Simulation summary

Within r2SCAN, a 2D slab of Pt<sub>3</sub>S<sub>2</sub>Se<sub>3</sub>Te [Cm, #8] (1L) (remark: doubtful) is found to have an E<sub>vac</sub> − E<sub>CBM</sub> of 4.19 eV. The neutral O vacancy (V<sub>O</sub>) (next to 2 Ge and 1 Si) in ordered Ge<sub>0.5</sub>Si<sub>0.5</sub>O<sub>2</sub> [I4<sub>1</sub>md, #109] (48-atom cell, chemical potentials of the pure elements) was studied in HSE06 (remark: doubtful: it includes the strain energy of another functional's geometry), where its defect formation energy equals 5.26 eV. Within MS1, half-Heusler AsCoTi is found to have a mean atomic volume of 14.3 Å³ per atom. Ge<sub>4</sub>Ni<sub>3</sub>Pt [Pm, #6] was studied in r2SCAN, where its mean atomic volume equals 14.1 Å³ per atom.